Simulation summary

LDA (VWN) predicts that In4TeSe2S (P3m1) (remark: doubtful: the gap is so narrow that the bands may be crossed or inverted) has a computed smallest direct gap of 0.119 eV.
MACE-MPA-0 (machine-learned potential) predicts that Co2RuNi (P-6m2) (remark: not the ground state) has a shear modulus (Hill average) of 108.8 GPa, a Young's modulus (Hill average) of 279.0 GPa, an elastic constant C11 of 382.9 GPa, an elastic constant C12 of 160.9 GPa, an elastic constant C13 of 118.1 GPa and an elastic constant C33 of 371.2 GPa.
rSCAN gives Mg2GeSiN4 (Pc) (+2% uniaxial strain along [100]) a mean electron mass of 0.31 electron masses.
PET-OMat-S+D3(BJ) (machine-learned potential) predicts that HfSSe3Sn (P3m1, trigonal) (at a pressure of 1.5 GPa) has a volume of 23 Å³ per atom.
MACE-MPA-0 (machine-learned potential) predicts that Ba3O9SnTi2 (Cmmm, orthorhombic) (-2% (001) biaxial strain) has an energy relative to the unstrained cell of 10.72 meV/atom and a mean in-plane stress, positive in tension of -6.639 GPa.
LDA gives Ca3Cu2O6Zn (P2/m, monoclinic) (in the unit cell of Ca3CdCu2O6) a density of states within about 0.4 eV of the Fermi level of 0.157 states/eV per atom.
PET-MAD-S 1.6 (machine-learned potential) predicts that SrAgSi3 (I4mm) has a shear modulus (Hill average) of 31.13 GPa, a Young's modulus (Hill average) of 81.71 GPa, an elastic constant C11 of 100.5 GPa, an elastic constant C12 of 61.44 GPa, an elastic constant C13 of 51.70 GPa and an elastic constant C33 of 123.3 GPa.
rev-vdW-DF2 gives Nb4SSe7 (P3m1, trigonal) (remark: doubtful: it includes the strain energy of another functional's geometry) an energy of formation of -0.9 eV per atom.
PBE predicts that HfMgZn4 (Pmma, orthorhombic) (+1.5% (001) biaxial strain) has a volume of 17 Å³ per atom.
PBE predicts that Al2BiFeO6 (R3, rhombohedral) (remark: not the ground state) has a volume of 11 Å³ per atom.
PW91+U gives ErFH (F-43m, cubic) (at a pressure of 12 GPa) a computed band gap of 0.0 eV.
PBE+D3(BJ) predicts that Mo2NbS8W (P3m1, trigonal) has an energy of formation of -1.0 eV per atom.